Computed values

compound; system; theory; remark; result
rutile TiO2 with 4 Ti replaced by Ga and 4 by Sb in a supercell of 8 formula units; most stable configuration found, cell and ions fully relaxed, P-421m symmetry; LDA; not checked against measurements; computed band gap 1.2 eV
gaseous MoOF2; name: difluorooxomolybdenum; r2SCAN-D4//ωB97X-D3(BJ); the singlet is spin-contaminated, so the true gap is probably about twice this; electronic energy of the singlet relative to the triplet 0.19 eV
the reaction CH2CN* + O* → CHCN* + OH* on Cu(111); -; harmonic transition-state theory on optB88-vdW//rev-vdW-DF2; the same calculation in rev-vdW-DF2 missed its lab check on barriers; "log10 of the forward rate constant in s⁻¹ (200 °C, per site at unit coverages) 4.5; log10 of the forward rate constant in s⁻¹ (300 °C, per site at unit coverages) 5.9; log10 of the forward rate constant in s⁻¹ (400 °C, per site at unit coverages) 6.9; log10 of the backward rate constant in s⁻¹ (300 °C, per site at unit coverages) 6.9"
reaction Al(CH3CH(CH2)CH3)(dmap)* → Al(CH3CH(CH2)CH3)* + dmap* on Al/Ni-terminated NiAl(110); dmap: 1-dimethylamino-2-propoxide; rev-vdW-DF2; this method puts whole depositions too far uphill; reaction energy (each species adsorbed separately) 0.85 eV
isolated neutral Na–Te atom pair; lowest state found, E(AB) − E(A) − E(B); scalar-relativistic PBE0; not checked against measurements; "interaction energy (0.7 Å apart) 395.9 eV; interaction energy (0.8 Å apart) 250.6 eV; interaction energy (0.9 Å apart) 156.2 eV; interaction energy (1 Å apart) 98.11 eV; interaction energy (1.1 Å apart) 63.00 eV; interaction energy (1.2 Å apart) 41.52 eV"
thermal ALD of iridium films on Ir(111) from the β-diketonate precursor Ir(acac)(CO)2 with CH3CH2OH as the second reactant; doses: 10 Pa for 2 s then 100 Pa for 10 s, with 5 s purges, acac: acetylacetonate; a mean-field microkinetic model on r2SCAN+rVV10//rev-vdW-DF2 (worse than guessing on published processes); "this model missed its lab check; the model has no sink for the precursor's carbon, so any that stays limits growth; no growth of Ir, with solid C favoured; that may be false, as this functional puts deposition too far uphill"; "net Ir growth per cycle (100 °C) 0.00 atoms/nm²; net Ir growth per cycle (200 °C) 0.00 atoms/nm²; net Ir growth per cycle (300 °C) 0.15 atoms/nm²"
HfF2(OH)2 → HfF(OH)2 + F (gas phase); -; r2SCAN-D4//ωB97X-D3(BJ); not checked against measurements; bond dissociation energy at 0 K 6.90 eV
perovskite SrTiO3 with 1 Ca for Sr in 8 formula units; stress-free, space group P1, pseudocubic axes a ≤ b ≤ c; PBEsol; the same calculation in PBEsol on the r2SCAN+rVV10 structure missed its lab check; "optical permittivity along a 6.11; optical permittivity along b 6.11; optical permittivity along c 6.30"